First-principles data

We ran r²SCAN on a (001) slab of tetragonal magnesium copper arsenide (MgCuAs) (P4/nmm) and found that its surface energy is 0.65 J/m2.
We ran r²SCAN+U on a (111) slab of monoclinic iron titanium oxide (Fe2Ti2O7) (C2/m) and found that its surface energy is 0.88 J/m2.
When the tetragonal intermetallic MnPd15Sn4 (001) surface (P4/mmm) is calculated with r²SCAN, the surface energy is 1.48 J/m2.
When the trigonal intermetallic Zr2CoCuSn2 (10-13) surface (P3m1) is calculated with r²SCAN, the surface energy is 1.68 J/m2.
We ran r²SCAN on the orthorhombic ordered Hg0.25Zn0.75Te (010) surface (Pmn21) and found that its surface energy is 0.21 J/m2.
When the monoclinic intermetallic MnAl5 (001) surface (C2/m) is calculated with r²SCAN, the surface energy is 1.04 J/m2.
We ran r²SCAN+rVV10 on the monoclinic SiTeS (001) surface (C2/m) and found that its surface energy is 0.10 J/m2.
When the orthorhombic SbSeBr (001) surface (Pnma) is calculated with r²SCAN+rVV10, the surface energy is 0.28 J/m2.
When the hexagonal Rb2In2As2O (11-20) surface (P63/mmc) is calculated with r²SCAN+rVV10, the surface energy is 0.60 J/m2.
We ran r²SCAN on the orthorhombic Co2Sc2O3S2 (010) surface (Imm2) (remark: perhaps lowered by a distortion) and found that its surface energy is 0.72 J/m2.
We ran r²SCAN on a (201) slab of orthorhombic holmium nickel germanide (HoNiGe) (Pnma) (ISPIN = 1) and found that its surface energy is 1.50 J/m2.
When a (10-11) slab of rhombohedral rubidium bismuth selenide (RbBiSe2) (R-3m) is calculated with r²SCAN+rVV10, the surface energy is 0.43 J/m2.
When a (0001) slab of rhombohedral barium nickel oxide (Ba3NiO4) (R-3) is calculated with r²SCAN+U (remark: may be polar), the surface energy is 0.77 J/m2.
When the (0001) surface of Lu2Fe3O7 (P63/mmc) is calculated with r²SCAN, the surface energy is 0.79 J/m2.
When the (121) surface of orthorhombic CaZrO3 (Pnma) is calculated with r²SCAN, the surface energy is 1.37 J/m2.
We ran r²SCAN on the cubic intermetallic Zr6Cu7Zn16 (311) surface (Fm-3m) and found that its surface energy is 1.78 J/m2.
When a (001) slab of tetragonal beryllium aluminum sulfide (BeAl2S4) (I-42m) is calculated with r²SCAN, the surface energy is 0.68 J/m2.
When the Heusler MgNi2In (331) surface (Fm-3m) (ISPIN = 1) is calculated with GGA-PBEsol, the surface energy is 1.46 J/m2.
We ran r²SCAN+rVV10 on a (011) slab of orthorhombic barium lanthanum gold sulfide (BaLaAuS3) (Cmcm) and found that its surface energy is 0.65 J/m2.
We ran r²SCAN on a (201) slab of monoclinic calcium nickel rhodium carbide (Ca4Ni2RhC5) (C2/m) (ISPIN = 1) and found that its surface energy is 1.13 J/m2.
When the orthorhombic SiSe (101) surface (Pnma) is calculated with r²SCAN, the surface energy is 0.01 J/m2.
We ran r²SCAN+D4 on the (110) surface of C12N2Br2F8 (P21/c) and found that its surface energy is 0.13 J/m2.
When the (110) surface of P4Se5 (Pna21) is calculated with r²SCAN+D4, the surface energy is 0.15 J/m2.
We ran r²SCAN on a (10-11) slab of hexagonal titanium silicide (Ti3Si) (P63/mmc) and found that its surface energy is 2.18 J/m2.
When the monoclinic intermetallic Ni3Sn4 (10-1) surface (C2/m) (ISPIN = 1) is calculated with GGA-PBEsol, the surface energy is 1.09 J/m2.
When a (21-31) slab of rhombohedral lithium palladium silicide (Li6Pd2Si) (R-3m) is calculated with r²SCAN, the surface energy is 0.86 J/m2.
When a (001) slab of tetragonal magnesium zirconium nitride (MgZrN2) (I41/amd) is calculated with r²SCAN, the surface energy is 1.30 J/m2.
When the orthorhombic YNiO3 perovskite (010) surface is calculated with r²SCAN, the surface energy is 1.52 J/m2.
When the (001) surface of CuHg2AlS4 (I-42m) is calculated with r²SCAN (remark: may be polar), the surface energy is 1.29 J/m2.
We ran r²SCAN on the monoclinic intermetallic Sc2Mn3Al (110) surface (C2) and found that its surface energy is 1.69 J/m2.
We ran r²SCAN on a (10-11) slab of hexagonal calcium silver arsenide (CaAgAs) (P-62m) and found that its surface energy is 0.86 J/m2.
When a (10-1) slab of monoclinic bismuth scandium selenide (BiScSe3) (P21/m) is calculated with r²SCAN+rVV10, the surface energy is 0.38 J/m2.